Computed values

At the PBEsol+SOC level, cubic AuCs2F6K (Fm-3m) (remark: doubtful: a missing or small moment may come from starting with too little spin, or none) shows an average DOS within approximately ±0.2 eV of the Fermi level of 1.048 states/eV per atom. At the r²SCAN level, rhombohedral AlRhSr2 (R3m) shows an average DOS within approximately ±0.2 eV of the Fermi level of 0.641 states/eV per atom, a Fermi-surface average of vF of 4.200 10⁵ m/s, an unscreened plasma energy averaged over polarisation directions of 3.794 eV, a bare in-plane plasma frequency ωp,ab of 4.137 eV, an orientationally averaged ρλ figure of merit of 18.94 10⁻¹⁶ Ω m² and an in-plane ρλ product of 16.97 10⁻¹⁶ Ω m².